According to r2SCAN, Cu6Ca2Ge5 in I4/mmm, tetragonal has a nearest-neighbour bond length d(Cu–Ge) of 2.42 Å and a nearest-neighbour bond length d(Ca–Ge) of 3.15 Å.